DFT results

RPBE predicts that a single Rh adatom at a close-packed step of Ni(100) (remark: the same calculation in r2SCAN+rVV10 missed its lab check on barriers) has an upper-terrace surface diffusion activation energy, hop mechanism of 0.851 eV, a migration barrier along the step bottom, by hopping of 0.445 eV, a step-down diffusion barrier via the hopping mechanism, relative to the upper-edge site of 1.224 eV, an Ehrlich–Schwoebel barrier for hopping (step-descent saddle energy minus terrace saddle energy) of 0.373 eV, a step-descent barrier by exchange, from the upper step edge of 0.756 eV and an Ehrlich–Schwoebel barrier for exchange (step-descent saddle energy minus terrace saddle energy) of -0.096 eV.
DFT-PBEsol gives a lone Bi adatom at a step of Nb(110) whose edge runs along a close-packed row (remark: the same calculation in r2SCAN+rVV10 missed its lab check on barriers) an upper-terrace surface diffusion activation energy, hop mechanism of 0.283 eV, a migration barrier along the step bottom, by hopping of 0.472 eV, a step-down diffusion barrier via the hopping mechanism, relative to the upper-edge site of 0.976 eV, an Ehrlich–Schwoebel barrier for hopping (step-descent saddle energy minus terrace saddle energy) of 0.736 eV, a step-descent barrier by exchange, from the upper step edge of 0.826 eV and an Ehrlich–Schwoebel barrier for exchange (step-descent saddle energy minus terrace saddle energy) of 0.585 eV.
DFT-PBEsol predicts that isolated Ir(ads) at step B (triangular microfacet) of Zr(0001) (remark: the same calculation in r2SCAN+rVV10 missed its lab check on barriers) has an upper-terrace surface diffusion activation energy, hop mechanism of 0.386 eV, a migration barrier along the step bottom, by hopping of 0.082 eV, a step-down diffusion barrier via the hopping mechanism, relative to the upper-edge site of 2.003 eV, an Ehrlich–Schwoebel barrier for hopping (step-descent saddle energy minus terrace saddle energy) of 1.560 eV, a step-descent barrier by exchange, from the upper step edge of 0.215 eV and an Ehrlich–Schwoebel barrier for exchange (step-descent saddle energy minus terrace saddle energy) of -0.228 eV.
RPBE predicts that a single Rh adatom at an A-type step on Rh(111) with 50% Sb in the edge row, at every other site (remark: the same calculation in r2SCAN+rVV10 missed its lab check on barriers; the adatom is metastable, as it's lower once it enters or rearranges the surface; relaxed in another spin state, of nearly the same energy; the added element's arrangement is assumed) has an upper-terrace surface diffusion activation energy, hop mechanism of 0.138 eV, an Ehrlich–Schwoebel barrier for hopping (step-descent saddle energy minus terrace saddle energy) of 0.672 eV and an Ehrlich–Schwoebel barrier for exchange (step-descent saddle energy minus terrace saddle energy) of -0.082 eV.
r2SCAN+rVV10 gives a lone Cr adatom at a step of Ag(100) whose edge runs along a close-packed row (remark: this method missed its lab check on barriers) an upper-terrace surface diffusion activation energy, hop mechanism of 0.438 eV, a migration barrier along the step bottom, by hopping of 0.291 eV, a step-down diffusion barrier via the hopping mechanism, relative to the upper-edge site of 0.664 eV, an Ehrlich–Schwoebel barrier for hopping (step-descent saddle energy minus terrace saddle energy) of 0.292 eV, a step-descent barrier by exchange, from the upper step edge of 0.444 eV and an Ehrlich–Schwoebel barrier for exchange (step-descent saddle energy minus terrace saddle energy) of 0.072 eV.
RPBE predicts that a single Pd adatom at a close-packed step of fcc Co(100) (remark: the same calculation in r2SCAN+rVV10 missed its lab check on barriers) has an upper-terrace surface diffusion activation energy, hop mechanism of 0.512 eV, a migration barrier along the step bottom, by hopping of 0.225 eV, a step-down diffusion barrier via the hopping mechanism, relative to the upper-edge site of 0.862 eV, an Ehrlich–Schwoebel barrier for hopping (step-descent saddle energy minus terrace saddle energy) of 0.294 eV, a step-descent barrier by exchange, from the upper step edge of 0.933 eV and an Ehrlich–Schwoebel barrier for exchange (step-descent saddle energy minus terrace saddle energy) of 0.365 eV.
RPBE gives isolated Nb(ads) at step B (triangular microfacet) of Ti(0001) (remark: the same calculation in r2SCAN+rVV10 missed its lab check on barriers; the adatom is metastable, as it's lower once it enters or rearranges the surface) an upper-terrace surface diffusion activation energy, hop mechanism of 0.056 eV, a migration barrier along the step bottom, by hopping of 0.323 eV, a step-down diffusion barrier via the hopping mechanism, relative to the upper-edge site of 1.408 eV and an Ehrlich–Schwoebel barrier for hopping (step-descent saddle energy minus terrace saddle energy) of 1.317 eV.
RPBE predicts that a single Co adatom at an A step (with a square microfacet) of Au(111) (remark: the same calculation in r2SCAN+rVV10 missed its lab check on barriers) has an upper-terrace surface diffusion activation energy, hop mechanism of 0.114 eV, a migration barrier along the step bottom, by hopping of 0.572 eV, a step-down diffusion barrier via the hopping mechanism, relative to the upper-edge site of 0.375 eV, an Ehrlich–Schwoebel barrier for hopping (step-descent saddle energy minus terrace saddle energy) of 0.218 eV, a step-descent barrier by exchange, from the upper step edge of 0.028 eV and an Ehrlich–Schwoebel barrier for exchange (step-descent saddle energy minus terrace saddle energy) of -0.128 eV.
RPBE predicts that a lone Sn adatom at a step of W(110) whose edge runs along a close-packed row (remark: the same calculation in r2SCAN+rVV10 missed its lab check on barriers) has an upper-terrace surface diffusion activation energy, hop mechanism of 0.400 eV, a migration barrier along the step bottom, by hopping of 0.337 eV, a step-down diffusion barrier via the hopping mechanism, relative to the upper-edge site of 0.622 eV and an Ehrlich–Schwoebel barrier for hopping (step-descent saddle energy minus terrace saddle energy) of 0.424 eV.
r2SCAN+rVV10 predicts that a single Mn adatom at an A step (with a square microfacet) of Os(0001) (remark: this method missed its lab check on barriers) has an upper-terrace surface diffusion activation energy, hop mechanism of 0.168 eV, a migration barrier along the step bottom, by hopping of 0.612 eV, a step-down diffusion barrier via the hopping mechanism, relative to the upper-edge site of 0.251 eV and an Ehrlich–Schwoebel barrier for hopping (step-descent saddle energy minus terrace saddle energy) of 0.216 eV.
DFT-PBEsol gives a single W adatom at an A step (with a square microfacet) of Hf(0001) (remark: the same calculation in r2SCAN+rVV10 missed its lab check on barriers; the adatom is metastable, as it's lower once it enters or rearranges the surface; it may sink or react before it hops) an upper-terrace surface diffusion activation energy, hop mechanism of 0.308 eV and a migration barrier along the step bottom, by hopping of 0.981 eV.
RPBE gives a single Hf adatom at an A step (with a square microfacet) of Al(111) (remark: the same calculation in r2SCAN+rVV10 missed its lab check on barriers; the adatom is metastable, as it's lower once it enters or rearranges the surface; it may sink or react before it hops) an upper-terrace surface diffusion activation energy, hop mechanism of 0.044 eV and a migration barrier along the step bottom, by hopping of 0.266 eV.